We ran r2SCAN meta-GGA on MgV2O5 (space group Cmcm) and found that its magnetic moment per atom is 0.00 μB/atom.
When Na2ZrN2 (space group P-3m1) is calculated with vdW-DF3-opt2, the magnetic moment per atom is 0.00 μB/atom.
As measured, PdPtF6 (R-3) has a saturation moment per atom of 0.212 μB (LiSbF6 type, 4.2 K, magnetization vs 1/H). When PdPtF6 (space group R-3) is calculated with r2SCAN0, the magnetic moment per atom is 0.25 μB/atom.
We ran r2SCAN+rVV10 on Ac2MnO5 (space group Pnma) and found that its magnetic moment per atom is 0.00 μB/atom.
When stannite-type Cu2CdSnS4 is calculated with r2SCANh, the magnetic moment per atom is 0.00 μB/atom.
When Mg2Zn3SeS4 (space group Imm2) is calculated with r2SCAN meta-GGA, the magnetic moment per atom is 0.00 μB/atom.
When Sc8OsCu2 (space group C2/m) is calculated with r2SCAN meta-GGA, the magnetic moment per atom is 0.00 μB/atom.
Experiment gives Co3B (Pnma) a saturation moment per atom of 0.84 μB (printed per 3d atom). When Co3B (space group Pnma) is calculated with r2SCAN meta-GGA, the magnetic moment per atom is 1.06 μB/atom.